DFT results

Task: estimate the r²SCAN-D4//ωB97X-D3(BJ) result for the gas-phase ion-pair formation e⁻ + Sn(OH)(Me-amd) → Sn(OH)⁺ + Me-amd⁻ + e⁻ (Me-amd: N,N'-dimethylacetamidinato) (remark: not checked against measurements).
Answer: minimum energy thermochemically required for the reaction at 0 K 8.58 eV